Simulation summary

rev-vdW-DF2 run on ZrPtS2Se2 (Pm), ultrathin sheet, thickness 1 layer finished: mean distance to the nearest neighbour = 2.476 Å, height between the outermost atoms = 3.289 Å, lattice constant a = 3.660 Å, lattice constant b = 6.024 Å
PBEsol run on molybdenum, (0 0 1)-oriented surface, 4.7 Å thick layer finished: mean distance to the nearest neighbour = 2.645 Å, distance between the film's outermost nuclei = 2.892 Å, shortest distance between two atoms = 2.645 Å
PBEsol run on NaCoF4 (Cmmm), (0 1 0)-oriented surface, 10.7 Å thick layer finished: mean distance to the nearest neighbour = 1.957 Å, distance between the film's outermost nuclei = 9.739 Å, shortest distance between two atoms = 1.815 Å
PBE run on Fe2Ni3, (100)-oriented film, t_film ≈ 7 Å, surface ∥ parent {211}_cubic, outermost Ni → Pt finished: mean distance to the nearest neighbour = 2.474 Å, height between the outermost atoms = 6.711 Å, distance from a replaced site to the nearest atom of the rest of the film = 2.587 Å
PBE run on PbFCl-type PrOCl (P4/nmm), (100) surface, 4.0 Å film finished: mean distance to the nearest neighbour = 2.465 Å, distance between the film's outermost nuclei = 3.105 Å, shortest distance between two atoms = 2.224 Å
PBEsol run on hafnium oxide, (100)-oriented film, around 7 angstroms thick, outermost oxygen swapped out for selenium finished: mean distance to the nearest neighbour = 2.175 Å, height between the outermost atoms = 7.790 Å, distance from a replaced site to the nearest atom of the rest of the film = 2.651 Å
r2SCAN run on HfZrN (Cmmm), (1 0 0)-oriented surface, 11.2 Å thick layer finished: mean distance to the nearest neighbour = 2.217 Å, distance between the film's outermost nuclei = 10.27 Å, shortest distance between two atoms = 2.142 Å
PBEsol run on nickel trialuminide (R-3m), (11-20)-oriented surface, 5.7 Å thick layer finished: mean distance to the nearest neighbour = 2.463 Å, distance between the film's outermost nuclei = 4.351 Å, shortest distance between two atoms = 2.313 Å
PBE run on Ti2SiGe3 (C2), (100) surface, 8.7 Å film finished: mean distance to the nearest neighbour = 2.577 Å, distance between the film's outermost nuclei = 7.018 Å, shortest distance between two atoms = 2.540 Å
PBEsol run on BaSrBi (I4/mmm), (1 0 0)-oriented surface, 10.2 Å thick layer finished: mean distance to the nearest neighbour = 3.424 Å, distance between the film's outermost nuclei = 9.409 Å, shortest distance between two atoms = 3.222 Å
PBEsol run on galena (lead sulfide), (0 0 1)-oriented surface, 14.8 Å thick layer finished: mean distance to the nearest neighbour = 2.817 Å, distance between the film's outermost nuclei = 11.59 Å, shortest distance between two atoms = 2.778 Å
PBE run on spinel titanium disulfide, (0 0 1)-oriented surface, 4.9 Å thick layer finished: mean distance to the nearest neighbour = 2.299 Å, distance between the film's outermost nuclei = 2.724 Å, shortest distance between two atoms = 2.299 Å
PBEsol run on PdNi (R-3m), (11-20)-oriented surface, 4.0 Å thick layer finished: mean distance to the nearest neighbour = 2.465 Å, distance between the film's outermost nuclei = 2.674 Å, shortest distance between two atoms = 2.270 Å
r²SCAN+D3(BJ) run on NbS2Br2 (P-1), ultrathin sheet, 2-layer-thick film finished: mean distance to the nearest neighbour = 2.389 Å, height between the outermost atoms = 10.60 Å, mean spacing of the layers = 6.545 Å
PBE run on NbVAsP (Imm2), (1 0 0)-oriented surface, 5.0 Å thick layer finished: mean distance to the nearest neighbour = 2.460 Å, distance between the film's outermost nuclei = 3.936 Å, shortest distance between two atoms = 2.202 Å
PBE run on TaMoCN (P3m1), (11-20)-oriented surface, 8.8 Å thick layer finished: mean distance to the nearest neighbour = 2.109 Å, distance between the film's outermost nuclei = 7.164 Å, shortest distance between two atoms = 2.040 Å
PBEsol run on MoN (P63/mmc), (11-20) surface, 7.1 Å film finished: mean distance to the nearest neighbour = 2.087 Å, distance between the film's outermost nuclei = 5.549 Å, shortest distance between two atoms = 2.032 Å
rev-vdW-DF2 run on CdCoCl4 (C2/m), sheet, 2 layers finished: mean distance to the nearest neighbour = 2.479 Å, height between the outermost atoms = 8.598 Å, mean spacing of the layers = 5.761 Å
PBE run on LaOBiSe2, sheet finished: mean distance to the nearest neighbour = 2.616 Å, height between the outermost atoms = 12.13 Å, lattice constant a = 4.125 Å, mean distance from Se to its nearest neighbour = 2.816 Å
PBEsol run on Al3As2Sb (Imm2), (1 0 0)-oriented surface, 4.1 Å thick layer finished: mean distance to the nearest neighbour = 2.444 Å, distance between the film's outermost nuclei = 3.002 Å, shortest distance between two atoms = 2.400 Å
PBE run on beta-cristobalite silica (I-42d), (1 1 0)-oriented surface, 10.7 Å thick layer finished: mean distance to the nearest neighbour = 1.602 Å, distance between the film's outermost nuclei = 10.14 Å, shortest distance between two atoms = 1.527 Å
PBEsol run on Cu2O (Pn-3m), (111) surface, 9.8 Å film finished: mean distance to the nearest neighbour = 1.829 Å, distance between the film's outermost nuclei = 8.642 Å, shortest distance between two atoms = 1.807 Å
PBE run on RuNi, (101)-oriented film, t_film ≈ 8 Å, surface ∥ parent {111}_cubic, outermost Ni → Ag finished: mean distance to the nearest neighbour = 2.553 Å, height between the outermost atoms = 8.267 Å, distance from a replaced site to the nearest atom of the rest of the film = 2.893 Å
PBEsol run on Sn3SeTe2 (P-3m1), (11-20)-oriented surface, 4.4 Å thick layer finished: mean distance to the nearest neighbour = 2.830 Å, distance between the film's outermost nuclei = 2.094 Å, shortest distance between two atoms = 2.734 Å